Calculated properties

DFT (r2SCAN) predicts that CuBS2 (Pmc21) has a shear modulus of 67 GPa.
DFT (r2SCAN) gives MoMn4C2 (P21) a shear modulus of 90 GPa and a Young's modulus of 215 GPa.